Computed values

With PBEsol, we obtain for zeta-Nb4C3 a volume of 12 Å³ per atom. Calculations on the gallium aluminum arsenide Ga2AlAs3 [#44] with r²SCAN yield a volume of 23 Å³ per atom. Calculations on the manganese titanium iodide MnTiI6 [#146] with rev-vdW-DF2 yield a volume of 35 Å³ per atom. With MACE-MPA-0 (machine-learned potential), we obtain for the strontium zirconium niobium oxide SrZrNb2O8 [#5] a volume of 13 Å³ per atom.